First-principles data

formula, symmetry, theory, result
Co4MgSc5, P4/mmm, DFT-r2SCAN, real relative permittivity (n² − k²) at 633 nm 5.2; ε_2 at 633 nm 15
PaPb2Cs2S6, C2/m, r²SCAN+rVV10, formation energy -1.24 eV/atom
Pd8Sc2As, P4/mmm, DFT-r2SCAN, λ at the reflectance dip 740 nm; R at the reflectance dip 54 %
Al3Ni7La2, P2/m, DFT-r2SCAN, spectral width of the indefinite-permittivity range 0.00 eV; interband ε_2 averaged over 800–2500 nm 44